First-principles data

We ran r2SCAN on the (011) surface of CaTiNiPtBi2 (space group I212121) (no spin) (remark: may be polar) and found that its surface formation energy is 1.08 J/m2.
We ran r2SCAN+rVV10 on the (111) surface of α-CF4 (space group C2/c) and found that its surface formation energy is 0.10 J/m2.
When the (10-17) surface of O3-TiNaO2 (space group R-3m) is calculated with r2SCAN, the surface formation energy is 0.98 J/m2.
We ran r2SCAN on the (10-1) surface of monoclinic Ti5ZrN6 (space group C2/m) and found that its surface formation energy is 1.48 J/m2.
When the (0001) surface of apatite-type Y2Pb3Si3O12 is calculated with r2SCAN, the surface formation energy is 0.78 J/m2.
We ran r2SCAN on the (021) surface of monoclinic Zn5CuPd3 (space group C2/m) and found that its surface formation energy is 1.36 J/m2.
When the (111) surface of tetragonal NiNb4Ge (space group I422) (spin-restricted) is calculated with r2SCAN, the surface formation energy is 2.47 J/m2.
We ran r2SCAN on the (001) surface of monoclinic FeMnGe2 (space group P2_1) and found that its surface formation energy is 1.03 J/m2.
When the (11-20) surface of trigonal Mn2AgLaBa3O9 (space group P321) is calculated with r2SCAN, the surface formation energy is 0.83 J/m2.
When the (013) surface of orthorhombic K3TeSe2Cl (space group Amm2) is calculated with r2SCAN+rVV10, the surface formation energy is 0.31 J/m2.
When the (210) surface of tetragonal In4Se (space group I4/m) is calculated with r2SCAN+rVV10, the surface formation energy is 0.46 J/m2.
We ran r2SCAN on the (001) surface of monoclinic VPtB5P6O26 (space group P2) and found that its surface formation energy is 0.73 J/m2.
When the (10-11) surface of WC-type ZrS is calculated with r2SCAN+rVV10, the surface formation energy is 1.88 J/m2.
When the (001) surface of monoclinic CdAgBS3 (space group Cc) is calculated with r2SCAN+rVV10, the surface formation energy is 0.41 J/m2.
When the (211) surface of cubic Sn2K2S3 (space group I2_13) is calculated with r2SCAN+rVV10, the surface formation energy is 0.40 J/m2.
We ran PBEsol on the (210) surface of cubic AlNb6Sb (space group Pm-3) and found that its surface formation energy is 2.25 J/m2.
When the (211) surface of tetragonal GaAgGe2P4 (space group I-42m) is calculated with r2SCAN, the surface formation energy is 0.69 J/m2.
When the (01-18) surface of rhombohedral ScYNa2SeS3 (space group R3m) is calculated with r2SCAN, the surface formation energy is 0.48 J/m2.
When the (100) surface of Be2GeSiN4 (space group I-4) is calculated with r2SCAN, the surface formation energy is 3.80 J/m2.
When the (150) surface of Ta5W4B2 (space group Cmmm) is calculated with r2SCAN, the surface formation energy is 3.63 J/m2.
We ran r2SCAN+rVV10 on the (311) surface of orthorhombic BiLa2O2 (space group Cmce) and found that its surface formation energy is 0.92 J/m2.
When the (001) surface of orthorhombic HgCl2 (space group Pnnm) is calculated with r2SCAN, the surface formation energy is 0.08 J/m2.
When the (213) surface of tetragonal In2Cu2Cs2Te5 (space group I-4) is calculated with r2SCAN+rVV10 (remark: may be polar), the surface formation energy is 0.32 J/m2.
When the (20-1) surface of Ba3MgAu3 (space group C2/m) is calculated with r2SCAN, the surface formation energy is 0.36 J/m2.